Calculated properties

crystal & case & functional & remark & result \\
\hline
Co/Si-terminated CoSi2(110) with adsorbed CH3CH2CH2CH3 & - & rev-vdW-DF2 & - & longest C–C bond in the adsorbed species 1.53 Å \\
Al(hfac)I2 adsorbed on Al/Cu-terminated η2-CuAl(001) (axes b < c < a) & hfac: hexafluoroacetylacetonate & rev-vdW-DF2 & - & longest C–C bond in the adsorbed species 1.52 Å; maximum C–F bond distance in the adsorbate 1.37 Å \\
cyclo-CH(SiI3)CHCHCHCH/Ti5Si3(0001) (Si/Ti termination) & - & rev-vdW-DF2 & the program warned about an electronic state; some starts fell apart, so it may be short-lived & longest C–C bond in the adsorbed species 1.53 Å \\